NbMnCoAl (space group F-43m, no. 216), biaxially strained by -1% in the (001) plane
functional: MACE-MPA-0 (machine-learned potential)
cell volume per atom: 13.2 Å³ per atom

PdNi2 (space group Immm)
functional: MEAM (force field)
cell volume per atom: 12.4 Å³ per atom

RuCuAl4 (space group I422, no. 97)
functional: PBE
lattice parameter along the a axis: 5.999 Å
lattice parameter c: 5.171 Å
calculated density: 4.863 g cm⁻³
avg. NN distance rNN: 2.569 Å
shortest Cu nearest-neighbour distance: 2.569 Å
maximum first-shell Cu–neighbour separation r_max: 2.586 Å

In2GaAlAs4 (space group Pmm2), -1.6% biaxial strain in the (100) plane
functional: PBEsol
theoretical minimum direct band gap: 0.274 eV

Co2NiAg (space group Pmm2, no. 25)
functional: MACE-MPA-0 (machine-learned potential)
compression modulus: 147 GPa

Ge2SbAlTe5 (space group P3m1, no. 156)
functional: rev-vdW-DF2
cell volume per atom: 28.4 Å³ per atom

gallium(II) selenide (GaSe), 2D form
functional: PBE+D3
remark: without LO-TO splitting
highest-frequency Γ mode without LO–TO splitting: 305 1/cm

ZnTe (space group Cmcm)
functional: PBEsol
N(E) within ~0.4 eV of EF: 0.289 states/eV per atom

In3Ga3AlAs7 (space group R3m)
functional: PET-MAD-S 1.6+D3(BJ) (machine-learned potential)
remark: without LO-TO splitting
highest-frequency Γ mode without LO–TO splitting: 374 1/cm

SrPbTiSnO6 (space group P4mm)
functional: HSE06
theoretical band gap: 3.24 eV

Ag2Au2SSe (space group Amm2, no. 38)
functional: PBE
ΔEf: 0.01 eV/atom

VW2NbS8 (space group Pmm2, no. 25), biaxially strained by +1.6% in the (010) plane
functional: PBE+D3(BJ)
maximum first-shell S–neighbour separation r_max: 2.450 Å
strain perpendicular to the (010) plane: -0.402 %